crystal	space group	case	functional	remark	result
reaction Mo((CH3)3CN)2(N(CH3)2)2* → Mo((CH3)3CN)2(CH3NCH2)(N(CH3)2)* + H* on Si-terminated Mo3Si(110)	-	-	RPBE//rev-vdW-DF2	-	energy of the transition state relative to the gas-phase reactant 1.09 eV
amorphous multicomponent oxide with In, Ga and Zn cations in a mole ratio of 4:1:1	-	In atom (neighbours O at 2.10, 2.14, 2.18, 2.21 and 2.23 Å; H at 2.05 Å; nearest metal In at 3.21 Å; 2.05 Å from the defect) at an O vacancy holding two H (charge +2; as one H on metal and a hydroxyl; the missing O was bonded to 3 In and 1 Ga; nearest metals In at 2.2 Å, In at 2.2 Å, In at 2.3 Å, Ga at 2.4 Å and In at 3.1 Å)	r²SCAN ΔSCF	not checked against measurements; a learned potential made the glass; without the cell's charged background, about 0.2 eV higher per unit of positive charge	core-level In 3d binding-energy shift (relative to its element's mean in the defect-free film) -0.02 eV
BaMg2Pb2	P4/nmm	r²SCAN geometry	HSE	-	ballistic conductance per area (across the (001) plane) 0.0348 ×10¹⁵ S/m²; ballistic conductance per area (across the (100) plane) 0.321 ×10¹⁵ S/m²; ballistic conductance per area (across the (110) plane) 0.279 ×10¹⁵ S/m²; ballistic conductance per area (across the (101) plane) 0.298 ×10¹⁵ S/m²; ballistic conductance per area (across the (111) plane) 0.269 ×10¹⁵ S/m²
surface reaction C2H5_ads → CH3CH_ads + H_ads on single-crystal Cu(111)	-	-	rev-vdW-DF2	not checked against measurements	reaction energy (each species adsorbed separately) 0.64 eV
MoO2(acac)(a) → MoO2(a) + acac(a) on molybdenum(321)	-	acac: acetylacetonate	harmonic transition-state theory on rev-vdW-DF2	this method missed its lab check on barriers; a lower path, on which other bonds change too, may exist; a much lower path may exist	log10 of the forward rate constant in s⁻¹ (200 °C) -5.8; log10 of the forward rate constant in s⁻¹ (300 °C) -2.2; log10 of the forward rate constant in s⁻¹ (400 °C) 0.3; log10 of the backward rate constant in s⁻¹ (300 °C, per site at unit coverages) -9.2
4H-SiC	P63mc	As on Si's site next to O on C's site, in its lowest form at each charge	r²SCAN	the pair may not be bound; its two charges lie on unlike sites or axes; one charge would lose its carrier to a band; not checked against measurements	transition level above valence band (+3/+2) -0.32 eV; pressure coefficient of the transition level's height above the valence band (+3/+2) 7 meV/GPa; pressure coefficient of the transition level's depth below the conduction band (+3/+2) -5 meV/GPa
system of two uncharged Re atoms in free space	-	pair energy minus the sum of the isolated-atom energies, lowest state found	scalar-relativistic r²SCAN	not checked against measurements; lacks spin-orbit coupling, which matters here	interaction energy (1.8 Å apart) -1.023 eV; interaction energy (2 Å apart) -2.989 eV
gas-phase reaction Si(CH3)3(NHSi(CH3)3) + SiCl(OSiH3)3 → SiCl(CH3)3 + Si(CH3)3(NHSi(OSiH3)3)	-	second reactant: a molecular model of a chloride; surface modeled: silica	transition-state theory with Eckart tunneling on ωB97M-V//ωB97X-D3(BJ)	not checked against measurements; part of the path wasn't followed, so the barrier may be higher	log10 of the rate constant in cm³ molecule⁻¹ s⁻¹ (100 °C, high-pressure limit) -30.1; log10 of the rate constant in cm³ molecule⁻¹ s⁻¹ (200 °C, high-pressure limit) -27.7; log10 of the rate constant in cm³ molecule⁻¹ s⁻¹ (300 °C, high-pressure limit) -26.2; log10 of the rate constant in cm³ molecule⁻¹ s⁻¹ (400 °C, high-pressure limit) -25.0
adsorbed AlH2(acac) on the mixed Al/Rh-terminated RhAl(110) surface	-	acac: acetylacetonate	r²SCAN+rVV10//rev-vdW-DF2	the same calculation in rev-vdW-DF2 missed its lab check on binding energies	harmonic free energy of adsorption at 10 Pa (200 °C) -2.33 eV; harmonic free energy of adsorption at 10 Pa (300 °C) -2.05 eV; harmonic free energy of adsorption at 10 Pa (400 °C) -1.78 eV
isolated neutral Si–S diatomic system	-	pair energy minus the sum of the isolated-atom energies, lowest state found	scalar-relativistic r²SCAN	not checked against measurements	interaction energy (1.5 Å apart) -0.310 eV; interaction energy (1.6 Å apart) -3.326 eV
TiN(111), with a full layer of NH in the places of the next N versus amorphous SiO2 with 4.1 OH per nm²	-	initial uptake of HfCl4 with no inhibitor, at 10 Pa precursor	transition-state theory on r²SCAN+rVV10 (no better than guessing on published processes)	this method missed its lab check on sticking probabilities; first steps on ideal surfaces, not a film's selectivity; one patch of a glass that a learned potential made; the slab has a lower form; this approach missed its lab check on selectivity	log10 of the uptake rate on NH-covered TiN over that on SiO2 (150 °C) 0.0; log10 of the uptake rate on NH-covered TiN over that on SiO2 (250 °C) 0.0; log10 of the uptake rate on NH-covered TiN over that on SiO2 (350 °C) 0.0
a-AlN	-	-	HSE06 on r²SCAN+rVV10 cells	a learned potential made the glass	calculated gap with tail states 3.54 eV
benzene adsorbed on amorphous SiO2 with 4.1 F per nm²	-	coverage 0.69 per nm², intact	r²SCAN+rVV10	one small patch, and a learned potential made the glass; the surface is metastable, as it has a lower form	deformation energy of the surface 0.02 eV; deformation energy of the adsorbate 0.00 eV; interaction energy of the deformed adsorbate and surface -0.54 eV; nonlocal dispersion term of the adsorption energy -0.41 eV
MoSi2 (C11b), (103)[010] symmetric tilt GB, P on Mo site	-	most energetically favourable site, 1 impurity atom per 0.99 nm²	r²SCAN	-	shortest P-Si distance from the solute 2.26 Å; shortest P-Mo distance from the solute 2.70 Å; Bader charge of the P solute -1.46 e; Voronoi volume of the P solute 13.9 Å³
pristine Rh(111) surface	-	reaction BCl3 → BCl2* + Cl* (dissociative adsorption), 0.99 nm² slab cell	RPBE//r²SCAN+rVV10	r2SCAN+rVV10 missed its lab check on barriers; its electronic state is in doubt; r2SCAN+rVV10's magnetism here may be an artefact	activation barrier (from the adsorbed state) 0.03 eV; transition-state energy (relative to the separated reactants) 0.02 eV; reverse barrier 0.65 eV
IrSi	Pnma	unsupported nanowire of diameter 0.74 nm with its axis along [010], made, modeled as a periodic Ir5Si5 cell of 10 atoms	r²SCAN	magnetic here, unlike the bulk, perhaps spuriously; functionals differ widely on its moments; its moments gain little, and may vanish with more k-points	density of states at the Fermi level 0.423 states/(eV atom)
gas-phase dissociative ionization e⁻ + Se(tBu)Cl → Se(tBu)⁺ + Cl + 2 e⁻	-	-	CCSD(T)//ωB97X-D3(BJ)	not checked against measurements	thermochemical threshold energy at 0 K 11.14 eV
gas-phase reaction SiMe3(NEt2) → SiMe3 + NEt2	-	-	ωB97M-V//PBE0-D3(BJ)	not checked against measurements	bond dissociation enthalpy at 298 K 399.6 kJ/mol; Gibbs energy of reaction at 298 K and 1 bar 343 kJ/mol; Gibbs energy of reaction at 500 K and 1 bar 304 kJ/mol; Gibbs energy of reaction at 700 K and 1 bar 265 kJ/mol
the aqueous cleavage of the Si-N bond of Si(OH)3-N(CH3)2 (a cluster model of SiCN) by H3PO4	-	3 further explicit waters, etchant at 1 mol/L, associative path	r²SCAN-D4/SMD//B3LYP-D4	this method missed its lab check; the change with temperature is unreliable; ωB97M-V's Si-N barriers are far below those from measured etch rates	log10 of the Eyring rate per bond in s⁻¹ (80 °C, 1 mol/L of etchant) 8.8; log10 of the Eyring rate per bond in s⁻¹ (160 °C, 1 mol/L of etchant) 9.7
gaseous VF5	-	name: vanadium pentafluoride	ωB97M-V without VV10//ωB97X-D3(BJ)	not checked against measurements	mean static electronic polarizability 6.05 Å³
LuNiAl2	Cmcm	r2SCAN structure, axes a < c < b	PBEsol + Boltzmann transport with a constant mean free path	the same calculation in r2SCAN missed its lab check; a component's sign depends on the scattering that is assumed; so anisotropic that a polycrystal's value can lie far from the mean	ordinary weak-field Hall coefficient at 295 K (negative if electron-like) (field along a) 1.75 ×10⁻¹⁰ m³/C; ordinary weak-field Hall coefficient at 295 K (negative if electron-like) (field along b) 4.21 ×10⁻¹⁰ m³/C; ordinary weak-field Hall coefficient at 295 K (negative if electron-like) (field along c) 2.60 ×10⁻¹⁰ m³/C; ordinary weak-field Hall coefficient at 295 K (negative if electron-like) (averaged over directions) 2.85 ×10⁻¹⁰ m³/C
dissociative (e,2e) reaction of gas-phase TaO2Br leading to neutral TaO2 and the Br⁺ ion	-	-	r²SCAN-D4//ωB97X-D3(BJ)	not checked against measurements	thermochemical threshold energy at 0 K 15.78 eV
gas-phase reaction TaCl(OH)4 → Ta(OH)4 + Cl	-	-	PBE0-D3(BJ)	-	bond dissociation enthalpy at 298 K 433.0 kJ/mol; reaction entropy at 298 K and 1 bar 152 J/(mol K)
an isolated pair of neutral F and Mn atoms	-	lowest electronic state found, spin-unrestricted	scalar-relativistic MP2	unlike r2SCAN's	net number of unpaired spins (0.6 Å apart) 0.00; net number of unpaired spins (0.7 Å apart) 0.00; net number of unpaired spins (1 Å apart) 0.00; net number of unpaired spins (1.4 Å apart) 6